Simulation summary

Ru(0001) surface covered by a quarter monolayer of oxygen on hcp sites in a (2×2) pattern, reaction Ru(EtCp)2 → C14H17Ru* + H* (by C-H scission, on the surface's metal atoms; Ru(EtCp)2 = bis(ethylcyclopentadienyl)ruthenium) at a full inhibitor layer of aniline (bound by aniline → C6H6N* + ½ H2; 4.0 per nm²), less one molecule per cell,, 1.76 nm² surface unit cell
functional: r2SCAN+rVV10
atoms-in-molecules (AIM) charge of the reacting Ru atom at the transition state: 0.14 e
atoms-in-molecules (AIM) charge of the reacting C atom at the transition state: -0.28 e
atoms-in-molecules (AIM) charge of the reacting H atom at the transition state: -0.03 e